[PET-MAD-S 1.6+D3(BJ) (machine-learned potential)] ordered AlAs₀.₅Sb₀.₅ in #160: K0 = 59 GPa
[MACE-MPA-0 (machine-learned potential)] AgCo₃ in #221: K0 = 167 GPa
[MACE-MPA-0+D3(BJ) (machine-learned potential)] MoW₃S₄Te₃Se in #6: K0 = 60 GPa
[PET-OMat-S (machine-learned potential)] Ga₂Ni₅FeN₂ in #139: K0 = 193 GPa
[EAM (force field)] Ni₃Pt₃Fe₂ in #99: K0 = 187 GPa
[PBEsol] Ga₄Al₂P₃As₃ in #1: K0 = 78 GPa
[SevenNet-0+D3(BJ) (machine-learned potential)] SnTiSrBaO₆ in #47: K0 = 156 GPa
[PBEsol] Li2BaCaH6 in Fm-3m: K0 = 46 GPa